Computed values

## orthorhombic La₂GaOBrF in Cmcm
r2SCAN+rVV10 results
density: 6.16 g/cm³
cohesive energy: 5.57 eV/atom
states at Fermi level: 0.281 per eV per atom

## tetragonal Rh₃PdBe₃ in I4mm
r²SCAN results
density: 9.38 g/cm³
energy above competing phases: 34 meV/atom
cohesive energy: 5.08 eV/atom
states at Fermi level: 0.61 per eV per atom

## hexagonal Ti₃AlB₄ in P6₃/mmc
r²SCAN results
density: 4.15 g/cm³
energy above competing phases: 12 meV/atom
cohesive energy: 6.24 eV/atom
states at Fermi level: 0.29 per eV per atom

## orthorhombic InGaO₃ in Pnma
r²SCAN results
density: 6.27 g/cm³
energy above competing phases: 1 meV/atom
cohesive energy: 4.72 eV/atom